DFT results

According to HSEsol, In2Ga3P4Sb (Cm) has a volume of 23.4 Å3/atom.
According to HSE06, Ge3Si (P-4m2) has a calculated Eg (direct) of 1.249 eV.
According to HSEsol, rhombohedral Ni3C has a volume of 9.3 Å3/atom.
At the MACE-MPA-0 (machine-learned potential) level, Na (Im-3m) (-2.25% biaxial strain in the (111) plane) shows a strain energy of 2.002 meV atom⁻¹ and a mean biaxial stress (tension positive) of -0.398 GPa.
At the r2SCAN+D4 level, RbClF2 (R-3m) (remark: without LO-TO splitting) shows a highest optical phonon frequency at Γ of 458 cm⁻¹.
According to HSE06, NbMoSi4 (C2/m) (pressurized to 6 GPa) has a min. optical phonon freq. at Γ (imag. as negative) of 209.8 cm⁻¹.
At the LDA level, MnReIr10 (C2/m) shows an average DOS within approximately ±0.4 eV of the Fermi level of 0.876 states/eV per atom, a DOS spin polarization near EF of 12.65 % and a largest on-site spin moment of 2.487 μ_B.
According to r²SCAN, Mg3CdTeS3 (R3m) has an a-axis lattice constant of 8.369 Å, a c-axis length of 10.18 Å, a mass density of 3.300 g/cm³, a mean nearest-neighbour (NN) spacing of 2.523 Å, a min. Mg–1NN distance of 2.481 Å and a maximum first-shell Mg–neighbour separation r_max of 2.715 Å.